Calculated properties

CrWPt10 (I4/mmm) was studied in r2SCAN+rVV10 (remark: doubtful: it includes the strain energy of another functional's geometry), where its excess enthalpy over a mechanical mixture of P4/mmm CrPt5 and P4/mmm WPt5 equals -7.694 meV atom⁻¹.